lithium neodymium selenide LiNdSe2 [I4_1/amd, No. 141], hydrogen interstitial defect / the study of a defect (r²SCAN+rVV10, against HSE06's band edges) / defect's formation energy in mid-gap, under the growth that favours it 1.21 eV
Mo³⁺ in Cs2NaAlCl6 / embedded-cluster CASCI(3,5) on r²SCAN orbitals / ²E level 1.257 eV / Stokes shift of ⁴T2 0.530 eV / emission energy 1.257 eV
MoS2, doped with 10^19.5 cm⁻³ Nb, grown at 700 °C with anion share 0 / VASP (PBEsol) (remark: an upper limit) / log10 of the compensating charge per cm³ 12
LiLu2CCl2 [P-3m1] / DFT (r2SCAN) / volume 17.3 Å³ per atom